Calculations on a Br atom occupying a Te lattice site (BrTe) in ordered Bi2Te0.5Se0.5 [P-3m1, no. 164] (16.7% Br doping) with PBEsol yield an a-axis length of 4.276 Å, a lattice parameter c of 24.24 Å, an average bond length at the dopant site (6 nearest neighbors) of 3.376 Å and a ΔV_atom/V_atom of 1.000 %.

With PBEsol, we obtain for ordered Si0.5Sn0.5 [Cm, no. 8] an a-axis length of 14.00 Å, a lattice parameter b of 4.210 Å, a lattice parameter c of 7.366 Å, a mass density of 4.561 g cm⁻³, an average distance from each atom to its closest neighbor of 2.510 Å and a lattice angle β of the conventional cell of 100.0 °.